Q: What does r2SCAN+rVV10 give for a neutral W vacancy in WMoS4 (space group Amm2) (W-rich)?
A: The unrelaxed formation energy is 7.42 eV and the change of net moment is 0.0 μB.

Task: estimate the r²SCAN result for a neutral missing B atom (v_B) in Al₅O₉B (space group Cmc2₁, orthorhombic) (B-rich conditions).
Answer: unrelaxed formation energy 12.21 eV and change of net moment 1 μB